DFT results

* interstitial H in amorphous InGaZnO4 of low density (4.75 g/cm³), 168-atom sample no. 6, Fermi level at the conduction band minimum, against ½H2: r2SCAN (remark: a learned potential made the glass; the activation energy is too high, to judge by measurements) formation plus migration energy for long-range diffusion, from the lowest-energy site, charge state +1 0.33 eV